Calculations on Ca1 Mn2 N1 P1 (Cmcm) with GGA-PBEsol yield an enthalpy of formation of -0.9 eV per atom.
Calculations on Cu2 I1 La2 (P-6m2) with SCAN yield an enthalpy of formation of -0.8 eV per atom.